DFT results

We ran r2SCAN on the (001) surface of Pd₆B (Pmn2₁) and found that its adsorption energy of intact CO₂ (r²SCAN) is -0.22 eV.

When the (001) surface of MgNi26Pd2In8Ga3N8 (Pm) is calculated with r2SCAN, the adsorption energy of intact CO₂ (r²SCAN) is -0.08 eV.

We ran r2SCAN on the (112) surface of Ni₆GeSi (P4/mmm) and found that its adsorption energy of intact CO₂ (r²SCAN) is -0.15 eV.

When the (100) surface of antiperovskite InNi₃N is calculated with r2SCAN, the adsorption energy of intact CO₂ (r²SCAN) is -0.07 eV.

We ran r2SCAN on the (101) surface of GaIn₅Rh₃Te (Fmm2) and found that its adsorption energy of intact CO₂ (r²SCAN) is -0.23 eV.

We ran r2SCAN on the (101̄0) surface of InHgNi₆ (P6̄m2) and found that its adsorption energy of intact CO₂ (r²SCAN) is -0.22 eV.

We ran r2SCAN on the (100) surface of Pd5B2 (C2/c) and found that its adsorption energy of intact CO₂ (r²SCAN) is -0.25 eV.

When the (112̄0) surface of SnNi₂ (P6₃/mmc) is calculated with r2SCAN, the adsorption energy of intact CO₂ (r²SCAN) is -0.18 eV.

We ran r2SCAN on the (010) surface of W₃Ru₂O₁₂ (Cmm2) and found that its adsorption energy of intact CO₂ (r²SCAN) is -0.64 eV.

We ran r2SCAN on the (201̄) surface of In₅Se (C2/m) and found that its adsorption energy of intact CO₂ (r²SCAN) is -0.12 eV.

We ran r2SCAN on the (0001) surface of Na2Hg3In (P-6m2) and found that its adsorption energy of intact CO₂ (r²SCAN) is -0.09 eV.

When the (111) surface of In₇Au₂Rh₂Na (Cmm2) is calculated with r2SCAN, the adsorption energy of intact CO₂ (r²SCAN) is -0.32 eV.

We ran r2SCAN on the (112) surface of Li2Pd4GeSi (P4/mmm) and found that its adsorption energy of intact CO₂ (r²SCAN) is -0.53 eV.